Calculated properties

PET-OMat-S (machine-learned potential) predicts that tetragonal AlPdAu6 in I4/mmm (in the unit cell of MgPdAu6) has a softest optical mode frequency at q = 0 (negative if unstable) of 38.65 cm⁻¹.